Calculations on aluminum replacing silicon next to arsenic replacing silicon in alpha-quartz SiO2 (charge 0, C1 symmetry, local vibrational mode: the only one, mostly of atoms other than the defect's Al, in a phonon gap) with HSE06 at r2SCAN's lattice (remark: its lab check passed, but had no case like this) yield a harmonic wavenumber of 1004 cm-1. With PBEsol at r2SCAN's lattice, we obtain for hydrogen in an interstitial position next to hydrogen in an interstitial position in alpha-Al2O3 (charge +2, C1 symmetry, local vibrational mode: the 2nd highest of 6, mainly a stretch of O-H) (remark: rough, as the stretch pulls hard on its neighbours) a harmonic wavenumber of 2953 cm-1. With r²SCAN, we obtain for substitutional palladium next to hydrogen in an interstitial position in diamond cubic Si (Fd-3m, No. 227) (charge -1, C1 but nearly Cs symmetry, local vibrational mode: the only one, mainly a stretch of Pd-H) (remark: the structure may be metastable in r2SCAN; the ground state's spin is unsure) a harmonic wavenumber of 1844 cm-1, a harmonic wavenumber (64-site cell, one k-point) of 1844 cm-1 and a harmonic wavenumber (D in place of the defect's H) of 1309 cm-1. Calculations on lutetium replacing hafnium next to silicon replacing hafnium in monoclinic HfO2 (charge -1, C1 symmetry, local vibrational mode: the highest of 2, mainly a stretch of O-Si) with r²SCAN (remark: its lab check passed, but had no case like this) yield a harmonic wavenumber of 966 cm-1, a harmonic wavenumber (³⁰Si in place of ²⁸Si at the defect's Si) of 960 cm-1 and a harmonic wavenumber (¹⁸O in place of ¹⁶O at an O 1.63 Å from the defect's Si) of 926 cm-1.